{"compound": "fluorite-type AuGa2", "method": "DFT-LDA", "DOS near E_F (about ±0.2 eV) [states/eV per atom]": 0.315, "Fermi velocity averaged over the Fermi surface [10⁵ m/s]": 11.18}
{"compound": "Y5Ir2", "system": "thin film exposing the (001) face, about 7 Å thick, with copper in place of the outermost iridium", "method": "r2SCAN meta-GGA", "DOS near E_F (about ±0.2 eV) [states/eV per atom]": 1.162}
{"compound": "YPt2Sn(10-10)", "space_group": "P63/mmc", "system": "film thickness 3.9 Å", "method": "DFT (PBEsol)", "DOS near E_F (about ±0.2 eV) [states/eV per atom]": 0.732}
{"compound": "Nb5S2", "space_group": "I4/mmm", "method": "BLYP", "DOS near E_F (about ±0.2 eV) [states/eV per atom]": 0.753}
{"compound": "WRu5", "system": "thin film exposing the (10-10) face, film thickness ca. 8 Å, Miller–Bravais indices {11-20} in the underlying hexagonal lattice", "method": "DFT (PBEsol)", "DOS near E_F (about ±0.2 eV) [states/eV per atom]": 1.283}
{"compound": "L21 ScAu2Al(110)", "system": "film thickness 6.9 Å", "method": "vdW-DF-cx", "remark": "doubtful", "DOS near E_F (about ±0.2 eV) [states/eV per atom]": 0.542}
{"compound": "HfZr2NbN4", "space_group": "R3m", "system": "(11-20) surface, 7.9 Å film", "method": "r2SCAN+SOC", "DOS near E_F (about ±0.2 eV) [states/eV per atom]": 0.417}
{"compound": "cubic Rb3Bi(110)", "system": "film thickness 9.5 Å", "method": "DFT (PBEsol)", "DOS near E_F (about ±0.2 eV) [states/eV per atom]": 0.810}
{"compound": "Ta2Nb5Co6(10-11)", "space_group": "R-3m", "system": "film thickness 8.4 Å", "method": "DFT (PBEsol)", "DOS near E_F (about ±0.2 eV) [states/eV per atom]": 1.353}
{"compound": "HfZr2C3(110)", "space_group": "I4/mmm", "system": "film thickness 9.3 Å", "method": "MS-PBEl", "DOS near E_F (about ±0.2 eV) [states/eV per atom]": 0.155}
{"compound": "HfNbAg", "space_group": "P4/nmm", "method": "DFT (PBEsol)", "DOS near E_F (about ±0.2 eV) [states/eV per atom]": 0.780, "Hill-averaged shear modulus G_H [GPa]": 59.16, "Hill-averaged Young's modulus [GPa]": 156.2, "stiffness matrix element C11 [GPa]": 212.6, "stiffness matrix element C12 [GPa]": 105.7, "stiffness matrix element C13 [GPa]": 115.8}
{"compound": "CaTl3", "space_group": "Pm-3m", "method": "HSE06 hybrid DFT", "DOS near E_F (about ±0.2 eV) [states/eV per atom]": 0.485, "Fermi velocity averaged over the Fermi surface [10⁵ m/s]": 10.16}